PET-OMat-S (machine-learned potential) run on half-Heusler TaFeSb (F-43m), +1% biaxial strain in the (001) plane finished: atomic volume = 17.8 Å^3/atom
revPBE run on Au7InO4 (C2/m) (remark: doubtful: it includes the strain energy of another functional's geometry) finished: enthalpy of formation = 0.00 eV per atom
PBE run on BiSbSe3, free-standing 2D crystal (remark: without LO-TO splitting) finished: ω_max(Γ) = 194 cm-1
CHGNet 0.3.0+D3(BJ) (machine-learned potential) run on CdZnS2 (P3m1) (remark: without LO-TO splitting) finished: ω_max(Γ) = 292 cm-1
WC run on Ag2BaS4Sn (I222), (001) biaxial strain, ε∥ = +1%, ε⊥ = 0 finished: average electron effective mass = 0.29 m_e
HSE06 run on spinel Al2HgS4 finished: calculated minimum vertical band gap = 2.435 eV
r2SCAN+rVV10 run on AgCuInPd (F-43m) finished: atomic volume = 15.9 Å^3/atom
PBE run on zirconium disulfide, free-standing 2D crystal (remark: without LO-TO splitting) finished: ω_max(Γ) = 334 cm-1